Simulation summary

According to r²SCAN, LaOsGeSi (P2_1/m, monoclinic) has an average imaginary part of the interband relative permittivity (800–2500 nm) of 19.